First-principles data

Within ωB97X-D3(BJ), the transition state for the gas-phase ligand-exchange reaction ScBr3 + SiH2Cl2 → ScBr2Cl + SiH2BrCl (singlet PES) is found to have a Sc-Br distance (breaking bond) of 2.54 Å, a Sc-Br Mayer bond order (breaking bond) of 0.67, a Si-Cl distance (breaking bond) of 2.36 Å, a Si-Cl Mayer bond order (breaking bond) of 0.62, a Sc-Cl distance (forming bond) of 2.43 Å and a Sc-Cl Mayer bond order (forming bond) of 0.61. Within ωB97X-D3(BJ), an intermediate in the gas-phase ligand-exchange reaction ScBr3 + BH3 → ScHBr2 + BH2Br (singlet state, old and new bonds both present) is found to have a Sc-Br distance (bond that the reaction breaks) of 2.55 Å, a Sc-Br Mayer bond order (bond that the reaction breaks) of 0.63, a B-H distance (bond that the reaction breaks) of 1.23 Å, a B-H Mayer bond order (bond that the reaction breaks) of 0.77, a Sc-H distance (bond that the reaction forms) of 2.14 Å and a Sc-H Mayer bond order (bond that the reaction forms) of 0.20. Within ωB97X-D3(BJ), the initial complex formed by ScBr3 and SiH2Cl2 en route to Sc(SiHCl2)Br2 and HBr via gas-phase silylation (spin-zero state) is found to have a Sc-Br distance (bond that the reaction breaks) of 2.44 Å, a Sc-Br Mayer bond order (bond that the reaction breaks) of 0.99, a H-Si distance (bond that the reaction breaks) of 1.47 Å, a H-Si Mayer bond order (bond that the reaction breaks) of 0.95, a Sc-Si distance (bond that the reaction forms) of 3.55 Å and a Sc-Si Mayer bond order (bond that the reaction forms) of 0.02.